Simulation summary

1. PbCu3O4 (space group Pc): LDA magnetization M 0.00 μB/atom
2. HgMg4Se2Te3 (space group R3m), +1.6% uniaxial strain along [11-20], other dimensions held: HSE06 conduction-band effective mass 0.15 m0
3. Lu2VNiO6 (space group R-3): r2SCAN magnetization M 0.30 μB/atom
4. InAlSb2 (space group R3m), (0001) in-plane biaxial strain of +1%: HSE06 calculated lowest direct band-gap energy E_dir 0.906 eV
5. SrMn3O4 (space group Cmmm): r2SCAN formation energy -2.03 eV atom⁻¹
6. CuOF (space group C2/m): HSE06 (remark: doubtful: it includes the strain energy of another functional's geometry) formation energy -0.75 eV atom⁻¹
7. SrCu (space group R-3m), +0.75% biaxial strain in the (0001) plane: PET-OMat-S (machine-learned potential) cell volume per atom 31.3 Å³/atom
8. Al3BNP3 (space group Cm), (010) in-plane biaxial strain of +1%: r2SCAN a-axis length 11.79 angstrom, b-axis length 3.484 angstrom, unit cell dimension c 6.233 angstrom, ρ_calc 2.608 g/cc, avg. NN distance r_NN 1.996 angstrom, min. B–1NN distance 1.631 angstrom
9. CdMnSe2 (space group Cm), +1.6% biaxial strain in the (001) plane: PBEsol conduction-band effective mass 0.14 m0
10. TiAlO3 (space group R-3), (0001) in-plane biaxial strain of +0.5%: mBEEF density of electronic states g(E) within roughly 0.2 eV on either side of the Fermi level 0.397 states/eV per atom, spin polarization ratio near the Fermi energy 100 %, largest local spin magnetic moment μ_spin 0.919 μ_B
11. MoPd4 (space group I4/m), (001) in-plane biaxial strain of +3%: MACE-MPA-0 (machine-learned potential) E_strain 14.38 meV per atom, average of the two in-plane principal stresses (tension taken as positive) 4.646 GPa
12. Ca2TiO4 (space group P4122): PBEsol cell volume per atom 13.4 Å³/atom
13. V3Ta2Al (space group P4/mmm): HSE06 (remark: without LO-TO splitting) ω_max(Γ) 331 cm⁻¹
14. Hf5Fe4Ge (space group P4/mmm): MACE-MPA-0 (machine-learned potential) formation energy -0.31 eV atom⁻¹
15. CdHgSe2 (space group P4/mmm), under 1 GPa pressure: r2SCAN density of electronic states g(E) within roughly 0.4 eV on either side of the Fermi level 0.373 states/eV per atom
16. B2Al2P3Sb (space group Cm): r2SCAN conduction-band effective mass 0.34 m0